Calculated properties

We ran DFT (r2SCAN) on the Rh/Si/Rh sandwich with fcc (111) leads and an Si coverage of 7.1 atoms/nm² (bottom layer named first, in-plane close-packed rows parallel, upper lead aligned with lower lead) (remark: an idealized interface) and found that its net Bader charge of the Si normalized to interface area is 6.0 e/nm².